DFT results

Crystal  Symmetry  Case  Functional  Remark  Result
monoclinic HfO2  P21/c, no. 14  V_Hf, charge -1, spin 1/2, about C1 symmetry  HSE06  the state is in doubt  net spin on all the Hf atoms 0.00 electrons; net spin on all the O atoms 1.00 electrons
product complex of the gas-phase ligand exchange MoH2Cp2 + BCl3 → MoHCp2Cl + BHCl2  -  singlet  PW6B95-D3(BJ)//ωB97X-D3(BJ)  not checked against measurements  enthalpy at 298 K relative to the separated reactants -52.1 kJ/mol
the reaction CH3OH* + F* → CH3O* + HF* on Mo(110) precovered with 10.7 F per nm²  -  1.12 nm² cell  harmonic transition-state theory on RPBE//rev-vdW-DF2  an adsorbed state may be short-lived; the layer has a lower arrangement that the search missed  log10 of the backward rate constant in s⁻¹ (300 °C, per site at unit coverages) 11.4
β-Si3N4  -  (O_N–C_N) defect complex, in its lowest form at each charge  DD-r2SCAN  the pair may not be bound; not checked against measurements  transition level above valence band (+1/0) 1.83 eV; pressure coefficient of the transition level's height above the valence band (+1/0) -4 meV/GPa; pressure coefficient of the transition level's depth below the conduction band (+1/0) 18 meV/GPa